Computed values

## W4MoSi10 (space group C2/m), (001) surface, 14.8 Å film
SCAN+rVV10 results
remark: doubtful: it includes the strain energy of another functional's geometry
surface energy: 2.60 J/m²